Simulation summary

Calculations on a surface Ir atom (bonded to H and 9 Ir, and to Se of the adsorbate; 0.1 Å above the adsorbate-free surface's top heavy atom) beside reacted H2Se (split into Se (on Ir) and 2 × H (on Ir)) on clean (111) surface of iridium (surface coverage 0.98 nm⁻²) with RPBE ΔSCF on r2SCAN+rVV10 geometries (remark: its lab check passed, but had no case like this; other products may be lower) yield an Ir 4f7/2 binding energy (referenced to the Fermi level, calibrated to one measured line) of 60.55 eV and an Ir 4f7/2 binding energy shift relative to the substrate peak of -0.25 eV.